Computed values

Pca2_1 ZrO2 (101) slab in vacuum (12 cation layers), polar axis ∥ c, H2O adsorbed on both sides (3 per side per 37 Å² cell), the positive side losing 1 H⁺ per cell to the negative side / r2SCAN+rVV10 (remark: not checked against measurements) / cation layer 7–8 spacing change vs. bulk (layer 1 at the positive polar face): -0.1 % / cation layer 8–9 spacing change vs. bulk (layer 1 at the positive polar face): 0.0 % / cation layer 9–10 spacing change vs. bulk (layer 1 at the positive polar face): 0.3 % / cation layer 10–11 spacing change vs. bulk (layer 1 at the positive polar face): -0.3 % / cation layer 11–12 spacing change vs. bulk (layer 1 at the positive polar face): -0.7 %